Relaxed structures from a DFT study of Si on Zr's site next to a vacancy of Zr in ZrO2 (P21/c)

They can include metastable forms, forms that only their symmetry keeps from distorting, and reference structures, such as a clean host or a free molecule. Many lattices were held, and may come from another functional. Learned potentials proposed many of the starting structures, and made any amorphous part.

A supercell with the defect (48 O, 1 Si and 22 Zr atoms, charge -4), relaxed in r2SCAN:
71
Lattice="-6.0151 5.2249 5.2704 -6.0151 -5.2249 5.2704 3.43 0 10.5114" pbc="T T T"
O -3.539 0.813 3.506
Zr -1.736 -0.165 3.73
Zr -4.718 -2.804 4.229
Zr -4.707 2.384 4.21
O -2.875 -1.793 4.407
O -1.109 1.314 5.139
O -5.559 -1.161 5.227
O -0.594 -1.229 5.383
O -5.801 3.884 5.429
O -3.873 -3.494 6.071
O -3.979 1.727 6.087
Zr -2.179 -2.348 6.346
Zr -2.194 2.802 6.393
Zr -5.165 -4.957 6.782
Zr -5.163 0.134 6.783
Zr 0.069 0.288 6.873
O -3.398 -0.904 7.071
O -1.675 1.246 7.653
O -6.724 1.322 7.785
O -6.599 -3.993 7.903
O -1.033 -1.354 7.999
O -6.202 3.828 8.038
O -6.134 -1.245 8.1
O -4.245 -4.289 8.663
O 0.776 0.733 8.707
O -9.485 0.885 8.684
O -4.351 0.912 8.723
Zr -7.749 -0.274 8.966
Zr 2.456 -0.203 8.99
Zr -2.552 -0.118 8.996
Zr -5.551 -2.827 9.359
Zr -5.523 2.386 9.443
O -8.984 -1.743 9.699
O -3.782 -1.7 9.688
O -3.712 3.471 9.739
O -7.086 1.222 10.391
O -6.646 -1.29 10.615
O -1.422 -1.304 10.605
O -2.187 1.125 10.593
O -4.785 -3.453 11.303
O -4.834 1.812 11.411
O 0.236 1.817 11.5
Zr -3.085 -2.34 11.564
Zr -3.032 2.776 11.641
Zr -0.851 0.218 12.043
Zr -6.009 0.172 12.068
O -4.242 -0.849 12.335
O 0.94 -0.821 12.277
O -4.174 4.383 12.265
O -9.497 -0.93 12.352
O -2.449 -3.811 13.038
O -7.541 1.381 13.024
O -7.15 -1.243 13.127
O -2.418 1.357 13.133
O -1.923 -1.339 13.193
O -1.907 3.886 13.275
O -5.248 0.832 14.001
Zr -8.614 -0.262 14.175
Zr -3.463 -0.251 14.291
Zr -6.407 2.381 14.667
O -4.651 3.395 14.937
O -4.687 -1.683 15.004
O -2.672 -4.088 15.592
O -7.999 1.214 15.673
O -2.908 1.253 15.707
O -7.205 -1.307 15.981
Si -5.64 -1.926 16.247
O -5.7 1.779 16.627
Zr -3.922 2.82 16.911
Zr -6.938 0.35 17.394
O -5.217 -0.903 17.474

A supercell with the defect (48 O, 1 Si and 22 Zr atoms, charge -4), relaxed in HSE06:
71
Lattice="-6.0151 5.2249 5.2704 -6.0151 -5.2249 5.2704 3.43 0 10.5114" pbc="T T T"
O -3.526 0.832 3.487
Zr -1.736 -0.17 3.728
Zr -4.712 -2.803 4.233
Zr -4.701 2.381 4.214
O -2.885 -1.774 4.429
O -1.101 1.317 5.133
O -5.56 -1.157 5.226
O -0.605 -1.235 5.389
O -5.808 3.877 5.439
O -3.865 -3.504 6.055
O -3.969 1.71 6.069
Zr -2.184 -2.344 6.347
Zr -2.198 2.801 6.388
Zr -5.159 -4.957 6.778
Zr -5.161 0.131 6.783
Zr 0.074 0.284 6.876
O -3.408 -0.921 7.09
O -1.668 1.238 7.642
O -6.715 1.315 7.776
O -6.581 -4.01 7.911
O -1.043 -1.348 8.01
O -6.217 3.82 8.046
O -6.141 -1.24 8.113
O -4.231 -4.264 8.637
O 0.807 0.746 8.673
O -9.474 0.906 8.67
O -4.342 0.928 8.701
Zr -7.75 -0.273 8.968
Zr 2.461 -0.214 8.983
Zr -2.557 -0.117 8.993
Zr -5.55 -2.828 9.364
Zr -5.518 2.379 9.443
O -8.991 -1.727 9.72
O -3.795 -1.683 9.709
O -3.714 3.487 9.751
O -7.075 1.221 10.383
O -6.655 -1.294 10.621
O -1.434 -1.312 10.614
O -2.19 1.111 10.595
O -4.772 -3.476 11.281
O -4.821 1.789 11.381
O 0.229 1.802 11.476
Zr -3.092 -2.336 11.564
Zr -3.034 2.771 11.636
Zr -0.854 0.215 12.049
Zr -6.007 0.175 12.071
O 0.928 -0.84 12.3
O -4.19 4.345 12.284
O -9.516 -0.947 12.365
O -4.258 -0.871 12.358
O -2.436 -3.809 13.027
O -7.528 1.387 13.016
O -7.173 -1.226 13.117
O -2.406 1.357 13.13
O -1.936 -1.334 13.199
O -1.919 3.887 13.285
O -5.233 0.862 13.974
Zr -8.63 -0.252 14.161
Zr -3.464 -0.245 14.291
Zr -6.405 2.384 14.671
O -4.698 -1.635 15.039
O -4.666 3.421 14.965
O -2.649 -4.103 15.577
O -7.985 1.213 15.663
O -2.896 1.258 15.701
O -7.215 -1.31 16.005
Si -5.653 -1.927 16.267
O -5.687 1.758 16.608
Zr -3.924 2.821 16.91
Zr -6.933 0.357 17.395
O -5.242 -0.923 17.511

A supercell with the defect (48 O, 1 Si and 22 Zr atoms, charge -4), relaxed in PBEsol:
71
Lattice="-6.0151 5.2249 5.2704 -6.0151 -5.2249 5.2704 3.43 0 10.5114" pbc="T T T"
O -3.531 0.82 3.5
Zr -1.73 -0.173 3.733
Zr -4.716 -2.812 4.23
Zr -4.705 2.376 4.214
O -2.879 -1.786 4.418
O -1.105 1.315 5.138
O -5.552 -1.157 5.223
O -0.596 -1.23 5.383
O -5.802 3.88 5.431
O -3.867 -3.501 6.064
O -3.974 1.722 6.084
Zr -2.18 -2.34 6.347
Zr -2.191 2.806 6.392
Zr -5.162 -4.958 6.782
Zr -5.166 0.141 6.782
Zr 0.07 0.289 6.872
O -3.405 -0.91 7.078
O -1.676 1.24 7.647
O -6.722 1.322 7.784
O -6.592 -4 7.908
O -1.035 -1.354 8.002
O -6.204 3.825 8.038
O -6.134 -1.242 8.105
O -4.236 -4.277 8.65
O 0.791 0.736 8.691
O -9.477 0.897 8.678
O -4.345 0.916 8.714
Zr -7.746 -0.276 8.969
Zr 2.461 -0.219 8.985
Zr -2.552 -0.127 8.994
Zr -5.552 -2.831 9.361
Zr -5.521 2.379 9.443
O -8.988 -1.738 9.709
O -3.789 -1.695 9.693
O -3.715 3.475 9.742
O -7.082 1.221 10.39
O -6.648 -1.29 10.616
O -1.426 -1.306 10.607
O -2.193 1.119 10.594
O -4.777 -3.461 11.295
O -4.826 1.804 11.398
O 0.233 1.801 11.487
Zr -3.085 -2.332 11.565
Zr -3.026 2.778 11.639
Zr -0.859 0.217 12.047
Zr -6.013 0.182 12.066
O -4.249 -0.854 12.342
O 0.931 -0.832 12.291
O -4.181 4.366 12.27
O -9.507 -0.939 12.36
O -2.447 -3.807 13.037
O -7.539 1.383 13.022
O -7.157 -1.237 13.121
O -2.413 1.356 13.132
O -1.926 -1.34 13.194
O -1.909 3.882 13.277
O -5.237 0.848 13.986
Zr -8.62 -0.261 14.172
Zr -3.453 -0.248 14.286
Zr -6.412 2.373 14.668
O -4.685 -1.66 15.012
O -4.661 3.406 14.952
O -2.662 -4.099 15.587
O -7.997 1.217 15.669
O -2.906 1.255 15.706
O -7.221 -1.301 15.985
Si -5.647 -1.922 16.256
O -5.695 1.77 16.618
Zr -3.922 2.827 16.913
Zr -6.941 0.36 17.394
O -5.229 -0.905 17.5

A supercell with the defect (48 O, 1 Si and 22 Zr atoms, charge -4), relaxed in RPBE:
71
Lattice="-6.0151 5.2249 5.2704 -6.0151 -5.2249 5.2704 3.43 0 10.5114" pbc="T T T"
O -3.549 0.797 3.526
Zr -1.733 -0.168 3.731
Zr -4.722 -2.813 4.227
Zr -4.71 2.382 4.209
O -2.866 -1.811 4.386
O -1.117 1.309 5.145
O -5.565 -1.17 5.234
O -0.585 -1.224 5.38
O -5.794 3.896 5.422
O -3.883 -3.484 6.086
O -3.993 1.745 6.108
Zr -2.178 -2.345 6.343
Zr -2.194 2.806 6.393
Zr -5.176 -4.949 6.784
Zr -5.17 0.134 6.782
Zr 0.066 0.295 6.878
O -3.388 -0.885 7.049
O -1.679 1.261 7.67
O -6.734 1.327 7.791
O -6.62 -3.974 7.894
O -1.024 -1.356 7.994
O -6.186 3.83 8.034
O -6.132 -1.258 8.087
O -4.261 -4.31 8.685
O 0.753 0.728 8.734
O -9.494 0.861 8.699
O -4.362 0.892 8.749
Zr -7.744 -0.28 8.964
Zr 2.45 -0.191 8.992
Zr -2.545 -0.116 8.999
Zr -5.552 -2.832 9.358
Zr -5.528 2.382 9.446
O -8.974 -1.763 9.674
O -3.768 -1.719 9.665
O -3.71 3.454 9.724
O -7.096 1.218 10.398
O -6.637 -1.287 10.612
O -1.411 -1.294 10.601
O -2.177 1.141 10.588
O -4.798 -3.429 11.328
O -4.846 1.832 11.44
O 0.265 1.812 11.518
Zr -3.08 -2.338 11.562
Zr -3.034 2.783 11.645
Zr -0.849 0.225 12.041
Zr -6.013 0.171 12.071
O -4.162 4.415 12.246
O -9.483 -0.91 12.332
O -4.227 -0.825 12.311
O 0.952 -0.805 12.258
O -2.458 -3.811 13.043
O -7.554 1.379 13.028
O -7.133 -1.263 13.136
O -2.429 1.358 13.134
O -1.911 -1.345 13.193
O -1.896 3.883 13.268
O -5.262 0.806 14.029
Zr -8.609 -0.272 14.175
Zr -3.462 -0.262 14.294
Zr -6.407 2.377 14.667
O -4.639 3.378 14.914
O -4.677 -1.738 14.951
O -2.702 -4.067 15.606
O -8.01 1.208 15.676
O -2.921 1.246 15.71
O -7.201 -1.311 15.959
Si -5.624 -1.932 16.223
O -5.713 1.802 16.649
Zr -3.921 2.826 16.91
O -5.181 -0.881 17.435
Zr -6.938 0.342 17.389
